compound & symmetry & system & method & remark & E$_{surf}$ [J/m2] \\
\hline
CoIr & P-6m2 & (20-21) surface & r2SCAN meta-GGA & - & 2.5 \\
Ni3P-type Ta$_3$Ge(310) surface & - & - & r2SCAN meta-GGA & - & 2.5 \\
BaGa2GeS6 & P1 & (1-10) surface & r2SCAN meta-GGA & - & 0.5 \\
BaZn(CO$_3$)F$_2$(0001) surface & P6$_3$/m, hexagonal & - & r2SCAN meta-GGA & - & 0.5 \\
Sr$_2$SiS$_4$(11$\bar{2}$) surface & P2$_1$/m, monoclinic & - & r2SCAN meta-GGA & - & 0.4 \\
Ti$_{10}$OsSb$_5$(110) surface & I422, tetragonal & - & r2SCAN meta-GGA & - & 1.4 \\
TcNi$_7$(100) surface & Fm$\bar{3}$m, cubic & - & r2SCAN meta-GGA & - & 2.5 \\
MAX-phase V$_2$GaN(10$\bar{1}$1) surface & - & - & r2SCAN meta-GGA & - & 1.8 \\
C$_2$Te$_2$F$_6$(102) surface & P2$_1$/c, monoclinic & - & r2SCAN+D4 & - & 0.1 \\
Mn$_2$Pd$_5$Zn(201) surface & Pbam, orthorhombic & - & r2SCAN meta-GGA & - & 1.5 \\
Hf2Co7 & Fmmm & (131) surface & r2SCAN meta-GGA & - & 2.5 \\
LiCa$_3$RuO$_6$(10$\bar{1}$1) surface & R$\bar{3}$c, rhombohedral & - & r2SCAN meta-GGA & may be polar & 1.3 \\
ScHf$_4$NbSi$_4$(201) surface & P4/m, tetragonal & - & r2SCAN meta-GGA & - & 2.0 \\
Th$_3$B$_2$N$_3$(101) surface & Cmmm, orthorhombic & - & r2SCAN+rVV10 & - & 1.7 \\
Mo$_2$MnB$_2$(211) surface & P4/mbm, tetragonal & - & r2SCAN meta-GGA & - & 3.1 \\
Ca2Au17 & R-3m & (01-11) surface & r2SCAN meta-GGA & - & 0.8 \\
cubic titanium disulfide(311) surface & Fd$\bar{3}$m, cubic & - & r2SCAN meta-GGA & - & 0.6 \\
ThRuSi$_2$(001) surface & P2$_1$/m, monoclinic & - & r2SCAN meta-GGA & - & 1.4 \\
SF6 & C2/m & (001) surface & r2SCAN+rVV10 & - & 0.1 \\
Ti$_4$Os$_3$Be(103) surface & P4/mmm, tetragonal & - & r2SCAN meta-GGA & - & 3.1 \\
BaPt$_5$Ge$_2$(001) surface & Immm, orthorhombic & - & r2SCAN meta-GGA & - & 1.1 \\
Y$_2$Ni$_2$Ga$_7$Ge(101) surface & I4mm, tetragonal & without spin polarization & r2SCAN meta-GGA & - & 1.2 \\
Ba$_4$FeNbO$_8$(100) surface & Cmmm, orthorhombic & - & r2SCAN+U & - & 0.5 \\
chromium(III) selenide(2$\bar{1}$$\bar{1}$2) surface & P$\bar{3}$1c, trigonal & - & r2SCAN meta-GGA & - & 0.7 \\